First-principles data

According to DFT (r2SCAN), Ti₆NbSb (#38) has a N(E_F) including spin-orbit coupling of 0.80 per eV per atom.

According to DFT (r2SCAN), Ba₄SnGe (#15) has a N(E_F) including spin-orbit coupling of 0.35 per eV per atom.